DFT results

r²SCAN gives Pd2Pt7GaSb2 [Cmmm] a nearest neighbours (Pt–Pt) of 2.66 Å, a nearest neighbours (Pt–Sb) of 2.67 Å, a nearest neighbours (Pt–Ga) of 2.74 Å and a nearest neighbours (Pd–Sb) of 2.76 Å.
r2SCAN+rVV10 predicts that KFeP [P4/nmm] has a nearest neighbours (Fe–P) of 2.31 Å and a nearest neighbours (K–P) of 3.25 Å.
r²SCAN gives Ba2AgZn4Ge3 [P-4m2] a nearest neighbours (Zn–Ge) of 2.58 Å, a nearest neighbours (Ag–Zn) of 2.64 Å and a nearest neighbours (Ba–Ge) of 3.43 Å.
r²SCAN predicts that Ba2LaRuO6 [C2/m] has a nearest neighbours (Ru–O) of 1.96 Å, a nearest neighbours (La–O) of 2.35 Å and a nearest neighbours (Ba–O) of 2.76 Å.
r²SCAN predicts that CaNiP2 [I-4m2] has a nearest neighbours (P–P) of 2.24 Å, a nearest neighbours (Ni–P) of 2.25 Å and a nearest neighbours (Ca–P) of 2.96 Å.
r²SCAN gives CaGaSiH [P3m1] a nearest neighbours (Ga–H) of 1.73 Å, a nearest neighbours (Ca–H) of 2.38 Å and a nearest neighbours (Ga–Si) of 2.42 Å.
r²SCAN gives Sr3Ag3Sn [C2/m] a nearest neighbours (Ag–Ag) of 2.76 Å, a nearest neighbours (Ag–Sn) of 2.76 Å and a nearest neighbours (Sr–Ag) of 3.36 Å.
r²SCAN gives Bi3ScO6 [P2_1/c] a nearest neighbours (Sc–O) of 2.14 Å and a nearest neighbours (Bi–O) of 2.16 Å.
r2SCAN+rVV10 gives KCeAgS3 [Cmcm] a nearest neighbours (Ag–S) of 2.47 Å, a nearest neighbours (Ce–S) of 2.75 Å and a nearest neighbours (K–S) of 3.17 Å.
r²SCAN predicts that Li2CaNpS4 [I-4m2] has a nearest neighbours (Np–S) of 2.63 Å, a nearest neighbours (Ca–S) of 2.74 Å and a nearest neighbours (Li–S) of 2.74 Å.
r²SCAN predicts that La2Ni2Rh [Immm] has a nearest neighbours (Ni–Ni) of 2.41 Å, a nearest neighbours (Ni–Rh) of 2.62 Å and a nearest neighbours (La–Ni) of 2.87 Å.
r²SCAN gives Cu3Ag [C2/m] a nearest neighbours (Cu–Cu) of 2.48 Å and a nearest neighbours (Cu–Ag) of 2.63 Å.
r²SCAN predicts that HfTiIn2 [P4/mmm] has a nearest neighbours (Ti–In) of 3.02 Å and a nearest neighbours (Hf–Hf) of 3.05 Å.
r²SCAN gives Pd3Cu4Au4 [Immm] a nearest neighbours (Cu–Au) of 2.61 Å, a nearest neighbours (Pd–Cu) of 2.67 Å and a nearest neighbours (Pd–Au) of 2.73 Å.
r²SCAN predicts that MnRuRh6 [P4/mmm] has a nearest neighbours (Rh–Rh) of 2.65 Å, a nearest neighbours (Ru–Rh) of 2.67 Å and a nearest neighbours (Mn–Rh) of 2.69 Å.
r²SCAN predicts that SrCrRuP2 [I-4m2] has a nearest neighbours (Cr–P) of 2.34 Å, a nearest neighbours (Ru–P) of 2.34 Å and a nearest neighbours (Sr–P) of 3.29 Å.
r²SCAN predicts that HfTi3 [Pmmn] has a nearest neighbours (Ti–Ti) of 2.90 Å and a nearest neighbours (Hf–Ti) of 2.97 Å.
r²SCAN gives MgNi3Al9 [C2/m] a nearest neighbours (Ni–Al) of 2.47 Å and a nearest neighbours (Mg–Al) of 2.99 Å.
r²SCAN predicts that Sc3PuS6 [P2_1/m] has a nearest neighbours (Sc–S) of 2.51 Å and a nearest neighbours (Pu–S) of 2.83 Å.
r²SCAN predicts that CaSnF4 [P4/mmm] has a nearest neighbours (Ca–F) of 2.39 Å and a nearest neighbours (Sn–F) of 2.49 Å.
r²SCAN predicts that CaPt2Ga2 [I4/mmm] has a nearest neighbours (Pt–Ga) of 2.51 Å and a nearest neighbours (Ca–Ga) of 3.18 Å.
r²SCAN predicts that Y6PN2S3 [C2/m] has a nearest neighbours (Y–N) of 2.43 Å, a nearest neighbours (Y–P) of 2.68 Å and a nearest neighbours (Y–S) of 2.70 Å.
r2SCAN+rVV10 gives Sr2CaUP4 [P2/m] a nearest neighbours (U–P) of 2.62 Å, a nearest neighbours (Ca–P) of 2.89 Å and a nearest neighbours (Sr–P) of 2.99 Å.
r²SCAN predicts that Y2Mg2Zn15 [R-3m] has a nearest neighbours (Zn–Zn) of 2.54 Å, a nearest neighbours (Mg–Zn) of 2.72 Å and a nearest neighbours (Y–Zn) of 3.13 Å.
r²SCAN predicts that La4Rh6O19 [I23] has a nearest neighbours (Rh–O) of 1.95 Å and a nearest neighbours (La–O) of 2.50 Å.
r²SCAN predicts that Sr2PtZn [Amm2] has a nearest neighbours (Pt–Zn) of 2.56 Å, a nearest neighbours (Sr–Zn) of 3.17 Å and a nearest neighbours (Sr–Pt) of 3.21 Å.
r²SCAN gives V5Cr3 [P4/mmm] a nearest neighbours (V–Cr) of 2.51 Å.
r²SCAN gives SrHgZnF6 [P-31c] a nearest neighbours (Zn–F) of 2.03 Å, a nearest neighbours (Hg–F) of 2.30 Å and a nearest neighbours (Sr–F) of 2.44 Å.
r2SCAN+U predicts that InCrTaO6 [P4_2nm] has a nearest neighbours (Cr–O) of 1.89 Å, a nearest neighbours (Ta–O) of 1.97 Å and a nearest neighbours (In–O) of 2.10 Å.
r²SCAN gives Hf3NiBe2Al3 [P-62m] a nearest neighbours (Be–Al) of 2.43 Å, a nearest neighbours (Ni–Al) of 2.50 Å and a nearest neighbours (Hf–Ni) of 2.64 Å.
r²SCAN gives TaCrNi [Amm2] a nearest neighbours (Cr–Cr) of 2.34 Å, a nearest neighbours (Ni–Ni) of 2.36 Å, a nearest neighbours (Cr–Ni) of 2.39 Å and a nearest neighbours (Ta–Ni) of 2.81 Å.
r²SCAN gives La7Y3 [Immm] a nearest neighbours (La–Y) of 3.36 Å and a nearest neighbours (La–La) of 3.59 Å.